Within optB88-vdW, PdUAs2 (P4/nmm) (remark: doubtful: it includes the strain energy of another functional's geometry) is found to have a formation energy of -0.6 eV per atom.

Hf2VMoN2 (Amm2) was studied in r²SCAN+rVV10, where its volume equals 13 Å³ per atom.

Cd2Pb3S5 (R3m) was studied in HSE, where its calculated band gap equals 1.7 eV.

GaInNAs (Pm) was studied in LDA, where its calculated band gap equals 0.0 eV.

Al2Ni3Cr (Cmmm) (↑↑ spin arrangement) was studied in GGA-PBEsol, where its calculated band gap equals 0.0 eV.

Within r²SCAN, Pb6GeSi5 (P3m1) is found to have a volume of 30 Å³ per atom.

Mn2PbF6 (P-31m) was studied in WC, where its net magnetic moment equals 1.1 μB per atom.

Within LAK, monoclinic AgCNS (biaxial ε∥ = -0.5%, (100) plane) is found to have a calculated smallest direct gap of 3.193 eV.

TlCaNaSi (F-43m) was studied in GGA-PBEsol, where its bulk modulus equals 38 GPa.

Zn2MgWO6 (P21/c) was studied in GGA-PBEsol, where its calculated band gap equals 2.6 eV.

Within r²SCAN+D3(BJ), C2Br3N (P2_1/c) (at 1.5 gigapascals) is found to have a lattice constant a of 5.057 Å, a lattice constant b of 12.90 Å, a lattice constant c of 8.433 Å, a density of 3.352 g/cm³ and a mean distance to the nearest neighbour of 1.596 Å.

K2PdNiH6 (P-3m1) was studied in MACE-MPA-0 (machine-learned potential), where its bulk modulus equals 35 GPa.

WTe2 (P-6m2) (biaxial ε∥ = -1%, (0001) plane) was studied in TASK, where its hole mass (harmonic mean over directions) equals 0.585 m_e.

SnNbS2Se2 (R3m) (at 3 gigapascals) was studied in PBEsol+DMFT, where its largest lasting moment of a d shell in the paramagnet equals 0.299 μB, its largest instantaneous moment of a d shell equals 1.708 μB and its mass enhancement of the quasiparticles equals 1.167.

Rh8Fe2TaZrMg4 (I4/mmm) was studied in r²SCAN, where its net magnetic moment equals 0.6 μB per atom.

Within LDA, In3LiCo4 (P4/mmm) is found to have a net magnetic moment of 0.2 μB per atom.